{"formula": "TaN (WC-type), (101̄1) twin boundary, O on N site", "case": "energetically preferred site, 0.90 nm² of boundary area per solute atom", "xc": "r2SCAN meta-GGA", "nearest Ta neighbour distance from the O solute [Å]": 2.11, "nearest N neighbour distance from the O solute [Å]": 2.70, "Bader charge on the O solute atom [e]": -1.34, "V_Vor(O solute) [Å^3]": 11.4}